Simulation summary

Calculations on Rb4CeDy3S8 (space group R-3m) with r2SCAN+rVV10 yield an electrons per atom (filled shells, S 3p) of 4.9 and a band centre from the valence band top (filled shells, S 3p) of -3.30 eV.
Calculations on NaScP2S6 (space group Fdd2) with r2SCAN yield a bulk modulus of 17 GPa.
With r2SCAN, we obtain for Ba2Ti7O16 (barium titanium oxide) (space group R-3) an elastic constant (C15) of 28.6 GPa.
Calculations on La3Mg3TlIn2 (space group P-62m) with r2SCAN yield a quadrupole coupling size (Mg) of 2.22 MHz, a highest NQR line (Mg) of 0.651 MHz, a field gradient Vzz (Tl) of -0.73 ×10²¹ V/m², a field gradient's asymmetry (Tl) of 0.00, a field gradient Vzz (In) of -8.95 ×10²¹ V/m² and a field gradient's asymmetry (In) of 0.00.